Task: estimate the RPBE//rev-vdW-DF2 result for the AlH(CH3)2/RhAl(110) adsorption system (Al/Rh-terminated, 3.0 PF3/nm² preadsorbed) (1.01 nm² cell) (remark: the same calculation in rev-vdW-DF2 missed its lab check on clean surfaces).
Answer: binding energy to the surface (negative if bound) -1.08 eV

Q: What does PBEsol on HSE06 geometries give for a defect pair of a substitutional Si impurity at the Hf site and a substitutional Si impurity at the Hf site in polar orthorhombic HfO2 [Pca21, #29] (charge -1, spin 1/2, about C1 symmetry, nucleus: Si with 6 O at 1.79 to 1.87 Å, part of the defect, 3.12 Å from the atom with the most spin) (remark: this charge is never the stable one; the electron may be partly the host's own; the isotropic part lacks core polarization)?
A: The Fermi-contact hyperfine coupling a for silicon-29 is -49.1 MHz and the anisotropic HF interaction constant b for ²⁹Si (defined by A∥ = a + 2b) is -1.93 MHz.

Task: estimate the r2SCAN+rVV10 result for a free-standing (010) film of 6 cation layers cut from polar orthorhombic (Pca21) Hf0.5Zr0.5O2 (polar axis c, Hf and Zr in alternate planes, at +3% biaxial strain, bare) (remark: not checked against measurements; it may have no barrier to the lower form; only metastable).
Answer: E_surf (mean of both faces, relative to the equally strained crystal) 2.03 J m⁻², energy relative to the unstrained bulk monoclinic (P21/c) phase 704.4 meV per cation, excess energy over the most stable geometry identified for the same slab 63 meV per cation and magnitude of the vacuum-level step across the film 0.00 eV

Q: What does r2SCAN ΔSCF on r2SCAN+rVV10 geometries give for a C atom (in a molecule with no bond to the surface; bonded to H, C and N; C-C 1.37 Å, C-N 1.37 Å) of intact adsorbed imidazole on silicon (100) surface (2×1) whose dimers each carry one hydrogen atom and one OH group, with all the groups on the same side of the row (coverage 0.85 per nm²) (remark: not checked against measurements; the surface is metastable, as it has a lower form)?
A: The core-level C 1s binding-energy shift (relative to C bonded to H, C and N in gaseous imidazole, 1.37 and 1.37 Å from its heavy neighbours) is -0.27 eV, the initial-state part of the C 1s shift (relative to C bonded to H, C and N in gaseous imidazole, 1.37 and 1.37 Å from its heavy neighbours) is 1.02 eV and the final-state (screening) part of the C 1s shift (relative to C bonded to H, C and N in gaseous imidazole, 1.37 and 1.37 Å from its heavy neighbours) is -1.29 eV.

Task: estimate the DFT-PBEsol result for the band of the C-C stretch of CH3 bonded to C (mixed with the rock of CH3 bonded to C; the lower in wavenumber of 2 such; 2 modes per cell) at the reacting site after the step O-H* + Si(OEt)4 → O-Si(OEt)3* + EtOH on amorphous InGaZnO4 slab bearing 6.9 OH per square nanometer of surface (1.2 nm² cell) (remark: such values missed their lab check in r2SCAN+rVV10; one small patch, and a learned potential made the glass; the product may have lower forms).
Answer: intensity-weighted band center in the harmonic approximation 915 cm⁻¹

Task: estimate the RPBE//rev-vdW-DF2 result for the reaction Ni(EtCp)2* → Ni(EtCp)* + (EtCp)* on Al/Ni-terminated NiAl(110) precovered with 4.9 C2H5 per nm² (1.64 nm² cell) (remark: only an estimate, as no saddle converged; the reactant is unbound in this method, so this means little).
Answer: Ea from the adsorbed reactant 2.71 eV

Task: estimate the PBEsol on r2SCAN geometries result for a substitutional Li impurity at the Si site in Pd2Si [P-62m, #189] (the lowest of the inequivalent sites) (remark: not checked against measurements).
Answer: dissolution energy of Li with elemental bulk Li and Si as reference states 1.11 eV

Task: estimate the r2SCAN+rVV10 result for the band of the antisymmetric N-H stretch of hydrogen-bonded NH2 bonded to Al (one mode per cell) at the reacting site before the step N-H* + N-Hf(NH2)3* → (N)2Hf(NH2)2* + NH3 (earlier: HfCl4 binds at N-H and loses Cl as HCl, then NH3 replaces the grafted group's Cl with NH2, releasing HCl (three times)) on AlN(10-10) with 1 ML NH2 atop surface Al and 1 ML H atop surface N (one per site) (0.9 nm² cell) (remark: rough for a hydrogen-bonded group).
Answer: fundamental frequency in the Morse oscillator model 3365 cm⁻¹

Task: estimate the rev-vdW-DF2 result for the reaction MoHCp2* → MoCp2* + H* on Si-terminated hexagonal MoSi2(10-11) (remark: this method puts whole depositions too far uphill; the surface itself rearranges).
Answer: ΔE_rxn (species adsorbed separately) -0.78 eV

Q: What does rev-vdW-DF2 give for Ru(C6H6)(tmm) adsorbed on Ru(0001) precovered with 10.1 O per nm² (1.59 nm² cell, tmm: trimethylenemethane)?
A: The d_min(C–Ru), adsorbate C to surface Ru is 2.21 Å, the length of the longest Ru-C bond within the adsorbed species is 2.31 Å, the longest C-C bond length in the adsorbate is 1.48 Å and the carbon–hydrogen bond length in the adsorbate is 1.15 Å.

Task: estimate the r2SCAN on HSE06 geometries result for Mn on Ga's site next to a vacancy of Ga in wurtzite GaN [P63mc] (charge 0, spin 5/2, about Cs symmetry, nucleus: Mn with 4 N at 1.72 to 1.98 Å, part of the defect and with the most spin) (remark: transition-metal guests' couplings missed their lab check; may be spin-contaminated; the orbital term is left out, and may be large).
Answer: A_iso(⁵⁵Mn) -43.4 MHz and uniaxial hyperfine parameter b of manganese-55 (defined by A∥ = a + 2b) -30.2 MHz

Task: estimate the DFT-HSE06 result for polar o-Hf0.75Zr0.25O2 with 6.25% of the cations replaced by Mg and 3.12% of the O sites left vacant as compensation (stress-free, one quasi-random Hf23Zr7Mg2O62 cell).
Answer: average clamped static dielectric constant 21.3, clamped static relative permittivity along a (long axis) 18.6, static dielectric tensor component ε22 at constant strain 22.1 and κ along the polar axis c (static, fixed strain) 23.1

Task: estimate the ωB97M-V//ωB97X-D3(BJ) result for gaseous La(NMe2)(OH) (name: (dimethylamido)(hydroxo)lanthanum) (remark: not checked against measurements).
Answer: adiabatic ionization potential 4.63 eV

Q: What does r2SCAN ΔSCF give for a defect pair of a substitutional Hf impurity at the Si site and a substitutional O impurity at the N site in beta-Si3N4 (charge +1, on the N site with 3 Si at 1.73 Å, atom: N with 2 Si at 1.70 to 1.71 Å and 1 Hf at 1.97 Å, 2.0 Å from the defect) (remark: such values missed their lab check)?
A: The ΔEB(N 1s) relative to the same site in the perfect lattice is -0.22 eV, the N 1s binding energy minus its site-averaged value in the defect-free lattice is -0.12 eV, the N 1s initial-state CLS vs. the equivalent site in defect-free bulk is -0.01 eV and the final-state contribution to the N 1s core-level shift relative to the same site in the perfect crystal is -0.21 eV.

Task: estimate the PBEsol on rescaled r2SCAN geometries result for (01-12) cleavage of LiTaO3 [R3c, #161] (LiNbO3-type structure, cut between atomic planes 1.03 Å apart, with Li outermost on one side and O on the other) (remark: not checked against measurements).
Answer: maximum traction under rigid separation (estimated at the r2SCAN peak-traction opening) 24.1 GPa

Q: What does r2SCAN on r2SCAN+rVV10 geometries give for a C atom (bonded to 3 H and N; one of 4 alike) of intact adsorbed W(NtBu)2(NMe2)2 on pristine Mo(110) (coverage 0.65 per nm²) (remark: partly dissociated, with a bond stretched by over 18%; at best metastable, as a reacted form is lower)?
A: The atoms-in-molecules (AIM) charge on C in the ground state is 0.32 e, the final-state Bader charge of C, including the core-hole charge is -0.80 e, the Bader electrons gained by the adsorbate upon core-hole creation (overestimates the charge transfer) is 0.57 and the initial-state C 1s CLS range over like atoms (max − min) is 0.31 eV.

Q: What does LAK on r2SCAN geometries give for an O atom (bonded to 3 In; 1.71 Å from the defect) at interstitial H (charge -1; as a hydroxyl; nearest metals Ga at 2.5 Å, In at 2.7 Å, In at 2.9 Å, In at 2.9 Å and In at 2.9 Å) in amorphous 10:1:1 indium-gallium-zinc oxide (remark: such values missed their lab check; a learned potential made the glass; metals trap two of the electrons, and in HSE06 such forms are almost never as stable as charge +1)?
A: The ¹⁷O C_Q is -3.72 MHz.

Task: estimate the PBEsol on HSE06 geometries result for a substitutional Mg impurity at the Si site in 3C-SiC [F-43m, #216] (3C polytype, charge -1, spin 1/2, about C3v symmetry, nucleus: Si with 4 C at 1.88 to 1.89 Å, 4.59 Å from the atom with the most spin, mean of 3 alike) (remark: the isotropic part lacks core polarization).
Answer: Fermi-contact hyperfine coupling a for silicon-29 -1.73 MHz and anisotropic HF interaction constant b for ²⁹Si (defined by A∥ = a + 2b) -1.19 MHz

Task: estimate the rev-vdW-DF2 result for the sublimation Ga2(tBu)4(CH5N2)2(s) → Ga2(tBu)4(CH5N2)2(g) (CH5N2 has SMILES C[N-]N) (molecular crystal, space group P21/c, 2 formula units per primitive cell, hypothetical packing copied from the Al analogue, an ordered model of a disordered crystal) (remark: this method missed its lab check on differences between like compounds; this functional's sublimation energies depend on the pseudopotentials).
Answer: sublimation energy at 0 K without ZPE 131.0 kJ mol⁻¹, molar enthalpy of sublimation at T = 298 K 128.6 kJ mol⁻¹, negative of the intermolecular contribution to the lattice energy (−U_inter) 138.5 kJ mol⁻¹ and ΔE_intra (crystal conformation → relaxed gas-phase conformation) -7.5 kJ mol⁻¹

Task: estimate the r2SCAN + Landauer transport result for F at the Σ3 (112)[1-10] symmetric tilt grain boundary (coherent twin) in bcc W (substituting for W, 1.36 solute atoms per nm²) (remark: this method missed its lab check on pure metals' clean boundaries; may not be converged).
Answer: segregation-induced change in GB specific resistance 0.249 fΩ m², ASR (area-specific resistance) 1.24 fΩ m², mean electron reflection probability 51.0 % and Landauer conductance per unit area 0.4105 ×10¹⁵ S/m²

Task: estimate the r2SCAN+rVV10 result for cation–anion codoped Pca2₁ Hf0.5Zr0.5O2 (Al on 6.25% of cation sites, F on 3.12% of anion sites) (stress-free, one quasi-random Hf15Zr15Al2O62F2 cell, lowest unconstrained path found for polarization reversal in 32 formula units) (remark: not checked against measurements).
Answer: energy barrier to polarisation reversal, ΔEb 45.9 meV per formula unit

Q: What does optB88-vdW//rev-vdW-DF2 give for the reaction NH* → H* + N* on Sc/Si-terminated ScSi(010) (axes c < a < b) (remark: not checked against measurements)?
A: The ΔE_rxn (species adsorbed separately) is -0.11 eV.

Task: estimate the DFT-r2SCAN result for an Li atom dissolved interstitially in amorphous Cu50Zr50 (relaxed from the largest voids, mean over sites) (remark: a learned potential made the glass).
Answer: atoms-in-molecules (AIM) charge on Li in its relaxed site 0.80 e, volume enclosed by the zero-flux surfaces around Li at its equilibrium site 3.0 Å^3, Li magmom, relaxed site 0 μB and shortest Li–X distance (X = any atom), relaxed geometry 2.33 Å

Task: estimate the DFT-r2SCAN result for cleavage through a sheet of interstitial H in the (111) plane of Cu [Fm-3m] (2.01 H per nm² or 1 per 9 primitive cells of the plane, neutral cell, cut between atomic planes 2.06 Å apart, with H on the relaxed surface after cleaving).
Answer: QTAIM atomic charge q(H) -0.30 e, shortest hydrogen-copper distance 1.724 Å and height h_H above the highest host surface atom 0.92 Å